First-principles data

DFT (r2SCAN) predicts that HoFe3Ge2 [P63/mmc] (remark: 4f moments left out; the magnetic order is undecided) has a largest atomic magnetic moment of 2.79 Bohr magnetons, a net magnetization of 0.00 T, an absolute DOS spin polarization at E$_F$ of 0.00 % and a lowest energy among non-FM spin configurations, referenced to FM of -3 meV per magnetic atom.
r2SCAN+rVV10 gives La$_4$O$_4$Se$_2$S [#38] an E$_f$ of -3.17 eV atom⁻¹.
DFT (r2SCAN) gives KPd$_2$O$_3$ [#166] a compression modulus of 70 GPa.
hybrid DFT (HSE06) predicts that Rb3Ta(O2)4 [I-42m] has a calculated energy gap of 5.37 eV.
r2SCAN+rVV10 gives Zn$_3$Al$_2$Se$_6$ [#5] a calculated energy gap of 2.46 eV.
DFT (r2SCAN) predicts that YCu$_4$In [#216] has a volume per atom of 15.4 Å³/atom.
r2SCANh predicts that Y$_3$In$_5$O$_{12}$ [#230] has a high-frequency relative permittivity of 3.95, a lowest zone-center optical phonon frequency of 62 cm^-1 and a maximum zone-center phonon frequency with LO-TO splitting of 701 cm^-1.
AMSET without the carriers' screening of phonons (r2SCAN's bands fitted to HSE06's, with spin-orbit coupling) gives HgZn$_2$Se$_3$ [#9] a hole mobility at 300 K (AMSET) of 28 cm² V⁻¹ s⁻¹, a maximum p-type power factor at 300 K from AMSET of 5.6 μW/(cm K²), a Seebeck coefficient calculated with AMSET at 300 K and a hole concentration of 10¹⁹ cm⁻³ of 295 μV/K, a dimensionless figure of merit at 300 K, optimized over hole concentration, for an assumed phonon thermal conductivity of 0.14, a μ$_h$ (AMSET, 300 K, second-best axis) of 25 cm² V⁻¹ s⁻¹ and a polar optical phonon scattering rate of holes in the pure crystal at 300 K of 93.0 per ps.
r2SCAN+rVV10 predicts that AgAlSiTe$_4$ [#82] has a max. principal κ$_L$ (300 K, BTE, r2SCAN) of 2.53 W/(m·K) and an isotope effect P = κ$_{pure}$/κ$_{nat}$ − 1 on the lattice thermal conductivity at 300 K in vdW-corrected r2SCAN of 1.63 %.
hybrid DFT (HSE06) gives MgIn$_2$GeN$_4$ [#121] a calculated E$_g$ (direct) of 1.99 eV, a bandgap calculated with spin–orbit coupling (SOC) of 1.98 eV, a density of 5.88 g/cm³ and an E$_{compound}$ − E$_{competing}$ phases of 79 meV atom⁻¹.
r2SCAN+DMFT at 600 K with a fixed double counting gives Fe7Al [Im-3m] a DMFT-calculated visible light transmission (VLT) through a 10 nm metal layer of 19 %, a paramagnetic gap from the DMFT optics calculation of 0.0 eV, a ratio of DMFT to DFT optical spectral weight up to 0.5 eV of 61 %, an α(5000 nm) from DMFT of 32.5 per μm, a reflectivity at 5000 nm (DMFT) of 86 % and a flat-surface solar absorptivity calculated by DMFT of 33.2 %.
DFT (r2SCAN) predicts that SrTiN2 [P4/nmm] has a high-frequency relative permittivity of 7.26, a lowest zone-center optical phonon frequency of 113 cm^-1, a maximum zone-center phonon frequency with LO-TO splitting of 848 cm^-1 and an average polar-mode frequency ⟨ω⟩ of 191 cm^-1.
hybrid DFT (HSE06) predicts that Ca$_2$Ni$_3$O$_8$ [#12] has a calculated E$_g$ (direct) of 2.70 eV.
r2SCAN+rVV10, with independent particles gives Y$_5$Hg$_2$Te$_2$ [#64] a k (film, λ = 193 nm) of 1.92 and a real part of the film's complex refractive index at 193 nm of 1.65.
r2SCAN+rVV10, with independent particles gives Sc$_5$Pt$_3$ [#193] a k (film, λ = 365 nm) of 2.00 and a real part of the film's complex refractive index at 365 nm of 2.75.
DD-r2SCANH with spin-orbit coupling predicts that LiGe$_3$SbTe$_5$ [#160] has an energy by which the lowest direct gap exceeds the band gap with the DD-r2SCANH functional of 0.09 eV.
DFT (r2SCAN) gives the (10-17) surface of Mg3Rh4Cd [R-3m] a surface energy γ of 1.74 J m⁻².
r2SCAN+rVV10 gives the NaSn$_4$Te$_5$ (103) surface [#71] a surface energy γ of 0.36 J m⁻².
hybrid DFT (HSE06) predicts that YScO3 [Pnma] has a calculated energy gap of 6.37 eV. As measured, YScO3 (phase not stated) has a band gap of 5.8 eV (film, co-sputtered on Ge).
DFT (r2SCAN) predicts that Tl$_2$IrF$_6$ [#164] has a largest atomic magnetic moment of 0.52 Bohr magnetons, a net magnetization of 0.00 T and a lowest energy among non-FM spin configurations, referenced to FM of -2 meV per magnetic atom.
r2SCANh predicts that Ti$_3$GeO$_8$ [#38] has a volume per atom of 10.1 Å³/atom.
DFT (r2SCAN) predicts that Gd$_2$Ni$_2$Al [#71] (remark: the magnetic order is undecided) has a magnetization M of 0.00 Bohr magnetons per atom.
r2SCAN+U gives popovite (Cu$_5$O$_2$(AsO$_4$)$_2$) a mean free path at which the normalized cumulative κ$_{ph}$ reaches 0.5 at 300 K in r²SCAN+U BTE calculations of 24.7 nm and a four-phonon scattering fraction for heat-carrying modes at 300 K from the Boltzmann transport equation with r2SCAN+U of 22.2 %.
strained cells' stresses (r2SCAN+rVV10) predicts that Y2TeSe2 [Immm] has a longitudinal elastic modulus (AMSET input) of 76 GPa.